First-principles data

When an unsupported 3-cation-layer (001) slab cleaved from ferroelectric o-Hf0.5Zr0.5O2 (Pca21) (polar axis c, Hf and Zr in alternate planes, 1×2 cell, with 1 × (O²⁻ added on the positive face and O²⁻ taken off on the negative face) per 53 Å² cell) is calculated with r2SCAN+rVV10 (remark: not checked against measurements; it may have no barrier to the lower form; only metastable), the mean cation–O bond length for 2-coordinate O on the negatively polarized surface is 2.00 Å, the mean QTAIM charge of O coordinated by 2 cations at the negative-polarization surface is -1.23 e, the mean cation–O bond length for 3-coordinate O on the negatively polarized surface is 2.17 Å, the mean QTAIM charge of O coordinated by 3 cations at the negative-polarization surface is -1.33 e, the mean cation–O bond length for 4-coordinate O on the negatively polarized surface is 2.19 Å and the mean QTAIM charge of O coordinated by 4 cations at the negative-polarization surface is -1.36 e.
We ran r2SCAN+rVV10 on an unsupported 5-cation-layer (111) slab cleaved from ferroelectric o-ZrO2 (Pca21) (polar axis c, with 4 H2O taken up on each face per 46 Å² cell) (remark: not checked against measurements) and found that its mean cation–O bond length for 2-coordinate O on the negatively polarized surface is 2.03 Å and its mean QTAIM charge of O coordinated by 2 cations at the negative-polarization surface is -1.29 e.